Simulation summary

| Compound | Space group | Case | Theory | Remark | Result | expt. |
|---|---|---|---|---|---|---|
| FeSi-type AuBe | - | - | PBEsol | - | bulk modulus B 166 GPa | - |
| GaAlN2 | P3m1 | +3% isotropic strain within the (0001) plane | PBEsol | - | E(ε) − E(0) 25.32 meV atom⁻¹; mean in-plane stress σ∥ (positive = tensile) 11.90 GPa | - |
| bcc Ni | - | - | SCAN | - | magnetic moment per atom 0.61 Bohr magnetons per atom | Ni (bcc, Im-3m): saturation moment per atom = 0.52 μB (film under 3.5 nm thick on GaAs(001)) |
| CaNdV2O5 | P4/mmm | - | PET-OMat-S (machine-learned potential) | - | frequency of the lowest Γ-point optical mode (negative values denote imaginary frequencies) -126.3 cm^-1 | - |
| AuScSe2 | P3m1 | -1.2% biaxial strain in the (11-20) plane | PBEsol | - | E(ε) − E(0) 0.821 meV atom⁻¹; mean in-plane stress σ∥ (positive = tensile) -0.418 GPa | - |
| ZrW2TiSi4 | Pm | +1.5% isotropic strain within the (001) plane | MACE-MPA-0 (machine-learned potential) | doubtful: it relaxed to a cell whose proportions differ from the given one's by over 8% | mean atomic volume 15.1 Å³/atom | - |
| MgZnCl4 | P-4m2 | +2% strain along [110], no Poisson relaxation | LAK | - | average electron effective mass 0.45 m_e | - |
| WMoN2 | Cm | - | PET-MAD-S 1.6 (machine-learned potential) | - | mean atomic volume 10.1 Å³/atom | - |
| SnSiO3 | Cm | - | PBEsol | - | crystal density 4.840 g cm⁻³; mean nearest-neighbour distance 1.798 Å; length of lattice vector b 2.786 Å; c 6.873 Å; lattice parameter β (conventional cell) 91.06 ° | - |
| In2O3 | P-4m2 | on the lattice of Gd2O3 | PBEsol | - | D(E) averaged from about 0.2 eV below to about 0.2 eV above EF 0.262 states/eV per atom | - |
| Sr2MoMnO6 | P4/mmm | - | PBEsol+U | - | calculated band-gap energy 0.00 eV | - |
| HfZr2TiS8 | Pmm2 | - | PBE+U | doubtful | D(E) averaged from about 0.4 eV below to about 0.4 eV above EF 0.304 states/eV per atom; degree of spin polarisation around EF 34.62 % | - |
| SrPbZrHfO6 | Pm | - | PBE | doubtful | mh* (harmonic average over directions) 1.753 m_e | - |
| Sr2SbNbTe6 | P-3m1 | - | PET-OMat-S (machine-learned potential) | - | frequency of the lowest Γ-point optical mode (negative values denote imaginary frequencies) -102.8 cm^-1 | - |
| W3MoO12 | P4mm | - | PBEsol | doubtful: the gap is so narrow that the bands may be crossed or inverted | calculated band-gap energy 0.13 eV | - |
| Hg3Te2S | P-3m1 | with the lattice vectors of In3Te2S | PBEsol | - | calculated band-gap energy 0.00 eV | - |